Computed values

We ran PBEsol on cubic KBaHf<sub>2</sub>O<sub>6</sub> (Fm-3m) and found that its N(E) within ~0.2 eV of E<sub>F</sub> is 0.644 states/eV per atom.
When orthorhombic Sn<sub>3</sub>HgS<sub>4</sub> (Cmmm) is calculated with r2SCAN, the incompressibility is 62 GPa.
We ran PBEsol on tetragonal Li<sub>2</sub>BaSiO<sub>4</sub> (I-42m) and found that its static dielectric constant ε<sub>0</sub> is 10.5.
When triclinic Tl<sub>2</sub>SiSe<sub>3</sub> (P-1) is calculated with r2SCAN, the computed minimum direct band gap is 2.097 eV.